DFT results

Q: What does DFT-PBE give for rhombohedral ordered LiTa0.5Nb0.5O3 in R-3, no. 148 (-1.5% biaxial strain in the (11-20) plane)?
A: The energy difference ΔE with respect to the unstrained lattice is 5.425 meV atom⁻¹ and the average in-plane normal stress (+ tensile, − compressive) is -5.129 GPa.

Task: estimate the MACE-MPA-0 (machine-learned potential) result for hexagonal ordered FeGe0.5Si0.5 in P-6m2, no. 187 (+1% biaxial strain in the (0001) plane).
Answer: energy difference ΔE with respect to the unstrained lattice 2.938 meV atom⁻¹ and average in-plane normal stress (+ tensile, − compressive) 3.361 GPa

Task: estimate the PET-OMat-S+D3(BJ) (machine-learned potential) result for Cd4Al6O12S in I-43m (-1% uniaxial strain along [111]).
Answer: energy difference ΔE with respect to the unstrained lattice 0.464 meV atom⁻¹ and uniaxial stress (+ tensile, − compressive) -0.965 GPa

Q: What does PET-OMat-S (machine-learned potential) give for tetragonal ordered Zr0.25Ti0.75O2 in P-4m2, no. 115 (+0.75% uniaxial strain along [110])?
A: The energy difference ΔE with respect to the unstrained lattice is 0.315 meV atom⁻¹ and the uniaxial stress (+ tensile, − compressive) is 1.080 GPa.

Q: What does PET-MAD-S 1.6 (machine-learned potential) give for orthorhombic ordered Hf0.5Zr0.25Ti0.25N in Pmm2, no. 25 (-1% biaxial strain in the (001) plane)?
A: The energy difference ΔE with respect to the unstrained lattice is 3.222 meV atom⁻¹ and the average in-plane normal stress (+ tensile, − compressive) is -4.627 GPa.

Task: estimate the rigid-ion Morse (force field) result for monoclinic MgZn5O6 in Cm, no. 8 (-0.8% biaxial strain in the (001) plane).
Answer: energy difference ΔE with respect to the unstrained lattice 0.790 meV atom⁻¹ and average in-plane normal stress (+ tensile, − compressive) -1.358 GPa

Q: What does PET-OMat-S (machine-learned potential) give for HfZr3O8 in P-42m (+2% biaxial strain in the (001) plane, other dimensions held)?
A: The energy difference ΔE with respect to the unstrained lattice is 15.42 meV atom⁻¹ and the average in-plane normal stress (+ tensile, − compressive) is 10.24 GPa.

Task: estimate the PET-OMAD-S (machine-learned potential) result for chalcopyrite copper gallium telluride (+1.6% biaxial strain in the (001) plane).
Answer: energy difference ΔE with respect to the unstrained lattice 2.586 meV atom⁻¹ and average in-plane normal stress (+ tensile, − compressive) 0.957 GPa

Q: What does PET-MAD-S 1.6 (machine-learned potential) give for tetragonal Ba2SrPbO in P4/mmm, no. 123 (+1.2% biaxial strain in the (001) plane)?
A: The energy difference ΔE with respect to the unstrained lattice is 2.012 meV atom⁻¹ and the average in-plane normal stress (+ tensile, − compressive) is 0.862 GPa.

Q: What does DFT-PBEsol give for alpha-zinc phosphide in P42/nmc, no. 137 (+2% biaxial strain in the (100) plane, other dimensions held)?
A: The energy difference ΔE with respect to the unstrained lattice is 6.713 meV atom⁻¹ and the average in-plane normal stress (+ tensile, − compressive) is 3.390 GPa.

Q: What does SevenNet-l3i5 (machine-learned potential) give for trigonal NiZnInSb in P3m1, no. 156 (+1.5% biaxial strain in the (0001) plane)?
A: The energy difference ΔE with respect to the unstrained lattice is 3.313 meV atom⁻¹ and the average in-plane normal stress (+ tensile, − compressive) is 1.747 GPa.

Q: What does DFT-PBEsol give for Mg5Zn3O8 in R3m (-2.25% biaxial strain in the (0001) plane, other dimensions held)?
A: The energy difference ΔE with respect to the unstrained lattice is 13.05 meV atom⁻¹ and the average in-plane normal stress (+ tensile, − compressive) is -10.28 GPa.

Task: estimate the DFT-PBEsol result for layered LiCoO2 in R-3m (+1.5% uniaxial strain along [0001]).
Answer: energy difference ΔE with respect to the unstrained lattice 0.914 meV atom⁻¹ and uniaxial stress (+ tensile, − compressive) 2.978 GPa

Q: What does DFT-PBE give for monoclinic Cd7SSe2Te4 in Cm, no. 8 (-0.8% biaxial strain in the (001) plane)?
A: The energy difference ΔE with respect to the unstrained lattice is 0.696 meV atom⁻¹ and the average in-plane normal stress (+ tensile, − compressive) is -0.342 GPa.

Task: estimate the PW91 result for trigonal InGaAlSb3 in P3m1, no. 156 (+1.5% uniaxial strain along [1-100]).
Answer: energy difference ΔE with respect to the unstrained lattice 1.409 meV atom⁻¹ and uniaxial stress (+ tensile, − compressive) 0.956 GPa

Q: What does PET-MAD-S 1.6 (machine-learned potential) give for RuNi in R-3m (+1.5% biaxial strain in the (0001) plane, other dimensions held)?
A: The energy difference ΔE with respect to the unstrained lattice is 10.36 meV atom⁻¹ and the average in-plane normal stress (+ tensile, − compressive) is 8.778 GPa.

Q: What does EAM (force field) give for Au3Cu2Ag3 in P-4m2 (-3% biaxial strain in the (001) plane)?
A: The energy difference ΔE with respect to the unstrained lattice is 11.46 meV atom⁻¹ and the average in-plane normal stress (+ tensile, − compressive) is -4.161 GPa.

Q: What does DFT-PBEsol give for monoclinic W2MoSi6 in C2/m, no. 12 (-1% biaxial strain in the (001) plane)?
A: The energy difference ΔE with respect to the unstrained lattice is 4.786 meV atom⁻¹ and the average in-plane normal stress (+ tensile, − compressive) is -5.718 GPa.

Q: What does PET-OMat-S (machine-learned potential) give for trigonal In2NP in P3m1, no. 156 (-0.8% biaxial strain in the (10-10) plane)?
A: The energy difference ΔE with respect to the unstrained lattice is 1.239 meV atom⁻¹ and the average in-plane normal stress (+ tensile, − compressive) is -1.156 GPa.

Q: What does MACE-MPA-0 (machine-learned potential) give for Ti2Mo2CN3 in Imm2 (+2.25% shear strain between [001] and [100])?
A: The energy difference ΔE with respect to the unstrained lattice is 2.141 meV atom⁻¹ and the shear stress σs is 3.047 GPa.

Task: estimate the DFT-PBEsol result for orthorhombic CrGaF5 in Immm, no. 71 (+4.5% biaxial strain in the (010) plane, other dimensions held) (remark: doubtful).
Answer: energy difference ΔE with respect to the unstrained lattice 41.71 meV atom⁻¹

Q: What does PET-OMAD-S+D3(BJ) (machine-learned potential) give for tetragonal ordered PbZr0.5Ti0.5O3 in P4mm, no. 99 (-0.75% uniaxial strain along [100])?
A: The energy difference ΔE with respect to the unstrained lattice is 0.423 meV atom⁻¹ and the uniaxial stress (+ tensile, − compressive) is -1.335 GPa.

Task: estimate the DFT-PBEsol result for trigonal ordered In0.5Ga0.5N in P3m1, no. 156 (-1% biaxial strain in the (0001) plane).
Answer: energy difference ΔE with respect to the unstrained lattice 2.652 meV atom⁻¹ and average in-plane normal stress (+ tensile, − compressive) -3.104 GPa

Q: What does CHGNet 0.3.0+D3(BJ) (machine-learned potential) give for In3GaTe4 in P3m1 (+2% biaxial strain in the (0001) plane)?
A: The energy difference ΔE with respect to the unstrained lattice is 1.412 meV atom⁻¹ and the average in-plane normal stress (+ tensile, − compressive) is 0.294 GPa.

Q: What does PET-OMAD-S+D3(BJ) (machine-learned potential) give for cubic antiperovskite lithium oxychloride (+2.25% biaxial strain in the (111) plane, other dimensions held)?
A: The energy difference ΔE with respect to the unstrained lattice is 5.302 meV atom⁻¹ and the average in-plane normal stress (+ tensile, − compressive) is 3.281 GPa.

Q: What does MACE-MPA-0+D3(BJ) (machine-learned potential) give for 2H-tungsten diselenide in P63/mmc, no. 194 (-1.2% uniaxial strain along [0001])?
A: The energy difference ΔE with respect to the unstrained lattice is 0.820 meV atom⁻¹ and the uniaxial stress (+ tensile, − compressive) is -1.097 GPa.

Q: What does MACE-MPA-0 (machine-learned potential) give for hexagonal ordered InGa0.5Al0.5O3 in P-6m2, no. 187 (+2% uniaxial strain along [0001])?
A: The energy difference ΔE with respect to the unstrained lattice is 2.956 meV atom⁻¹ and the uniaxial stress (+ tensile, − compressive) is 4.054 GPa.

Task: estimate the MACE-MPA-0+D3(BJ) (machine-learned potential) result for SrSnO3 in Imma (+1.5% biaxial strain in the (001) plane).
Answer: energy difference ΔE with respect to the unstrained lattice 4.734 meV atom⁻¹ and average in-plane normal stress (+ tensile, − compressive) 3.659 GPa

Q: What does DFT-r2SCAN give for monoclinic KLaSiS4 in P21/m, no. 11 (+1.2% biaxial strain in the (001) plane)?
A: The energy difference ΔE with respect to the unstrained lattice is 1.400 meV atom⁻¹ and the average in-plane normal stress (+ tensile, − compressive) is 0.787 GPa.

Task: estimate the DFT-r2SCAN result for trigonal TiSiC2 in P3m1, no. 156 (+2% biaxial strain in the (0001) plane, other dimensions held).
Answer: energy difference ΔE with respect to the unstrained lattice 12.95 meV atom⁻¹ and average in-plane normal stress (+ tensile, − compressive) 8.494 GPa

Q: What does MACE-MPA-0 (machine-learned potential) give for monoclinic LuScSi2O7 in C2, no. 5 (-0.8% biaxial strain in the (010) plane)?
A: The energy difference ΔE with respect to the unstrained lattice is 1.290 meV atom⁻¹ and the average in-plane normal stress (+ tensile, − compressive) is -2.108 GPa.

Task: estimate the DFT-PBE result for beta-Ge3N4 in P63/m (+0.8% uniaxial strain along [0001]).
Answer: energy difference ΔE with respect to the unstrained lattice 0.837 meV atom⁻¹ and uniaxial stress (+ tensile, − compressive) 2.770 GPa